Computed values

Compound & System & Theory & Remark & Nearest nonbonded approach of adsorbate H to surface C [Å] \\
\hline
EtOH adsorbed on bare diamond(100), with symmetric dimers (2×1) & coverage 0.99 per nm², intact & r²SCAN+rVV10 & a lower magnetic state wasn't used; at best metastable, as a reacted form is lower in r2SCAN+rVV10 & 2.18 \\